Calculations on tetragonal Cs₄FeO₄ (space group I4̄) with PBE yield a ρ of 4.53 g cm⁻³, an energy relative to competing phases of 17 meV per atom and a cohesion energy of 3.58 eV atom⁻¹.
Calculations on orthorhombic W₂HI₂Br₃ (space group Ama2) with r2SCAN+U+rVV10 yield a ρ of 5.73 g cm⁻³.
With r²SCAN, we obtain for half-Heusler MgAgAs (no spin) a ρ of 5.70 g cm⁻³, a cohesion energy of 2.74 eV atom⁻¹ and a Fermi-level density of states of 0.05 per eV per atom.
Calculations on rucklidgeite (PbBi₂Te₄) with PBE yield a ρ of 7.49 g cm⁻³, an energy relative to competing phases of -1 meV per atom and a cohesion energy of 2.81 eV atom⁻¹. Experiment gives it a density of 7.93 g/cm³ (trigonal, X-ray density).
With r²SCAN, we obtain for tetragonal CsCo₂S₂ (space group I4/mmm) a ρ of 5.03 g cm⁻³, an energy relative to competing phases of 46 meV per atom, a cohesion energy of 3.93 eV atom⁻¹ and a Fermi-level density of states of 0.45 per eV per atom.
With r²SCAN, we obtain for BeMnAl2O6 (space group P-1) a ρ of 4.19 g cm⁻³, an energy relative to competing phases of 51 meV per atom and a cohesion energy of 5.94 eV atom⁻¹.
With r2SCAN+U, we obtain for orthorhombic Li₃Co₂SbO₆ (space group Fddd) a ρ of 5.12 g cm⁻³ and an energy relative to competing phases of -24 meV per atom.
With r²SCAN, we obtain for rhombohedral RaLa₂U₂O₁₀ (space group R3̄m) a ρ of 8.48 g cm⁻³, an energy relative to competing phases of 52 meV per atom and a cohesion energy of 6.76 eV atom⁻¹.